Calculated properties

crystal & symmetry & method & site magnetic moment (max.) [μB] & net magnetization [T] & lowest energy among non-FM spin configurations, referenced to FM [meV per magnetic atom] \\
\hline
Na2LiFe2O5 & P1, triclinic & DFT-r2SCAN & 3.46 & 0.10 & -150 \\
NaCo3O6 & Cmcm, orthorhombic & r2SCAN+U & 1.04 & 0.00 & -17 \\